Simulation summary

the rhombohedral Fe4CoAl2 (0001) surface (No. 166) (t_film = 5.8 Å) was studied in PBEsol, where its calculated band gap equals 0.0 eV. Within PBEsol, hexagonal RhZn2Al6 (No. 189) is found to have a calculated band gap of 0.0 eV. Within DD-RSH-CAM, K2NaCuF6 elpasolite (remark: not the ground state) is found to have a calculated band gap of 9.0 eV. the orthorhombic CdSe (100) surface (No. 59) (t_film = 4.3 Å) was studied in PBEsol, where its calculated band gap equals 2.0 eV. Experimentally, CdSe (P63mc) has a band gap of 1.75 eV (n-type). Within HSE06, double perovskite La2CoPtO6 is found to have a calculated band gap of 3.0 eV. the cubic MgZrZn2 (110) surface (No. 225) (t_film = 6.9 Å) was studied in HSEsol, where its calculated band gap equals 0.0 eV. monoclinic CsInBr2 (No. 15) was studied in evGW0@r2SCAN, where its calculated band gap equals 4.2 eV. Within PBEsol+DMFT, trigonal Co2PtTe6 (No. 162) is found to have a calculated band gap of 0.0 eV. Within HSE06, tetragonal ThCl4 (No. 88) is found to have a calculated band gap of 5.4 eV. the tetragonal Zr3Ti2Ag (101) surface (No. 123) (t_film = 11.9 Å) was studied in LDA, where its calculated band gap equals 0.0 eV. Within PBEsol+U, the wolframite-type FeVO4 (001) surface (t_film = 7.1 Å) (remark: not the ground state) is found to have a calculated band gap of 1.2 eV. As measured, bulk FeVO4 (P-1) has an optical gap of 2.1 eV. orthorhombic Hf3VN (No. 63) was studied in HSE06, where its calculated band gap equals 0.0 eV. A sheet of VSn2Se6 (R-3) (1 layer) was studied in rVV10 (remark: not the ground state; doubtful), where its calculated band gap equals 0.0 eV. Within HSE06, the tetragonal BaAlSiF (101) surface (No. 129) (t_film = 11.5 Å) is found to have a calculated band gap of 0.3 eV. Within HSEsol, a film, in (100) orientation, of MgYAl4 (~9 Å slab cut parallel to the {11-20} planes of the hexagonal parent structure) is found to have a calculated band gap of 0.0 eV. the tetragonal Ca3Mg4Sc (110) surface (No. 123) (t_film = 13.4 Å) was studied in PBEsol, where its calculated band gap equals 0.0 eV.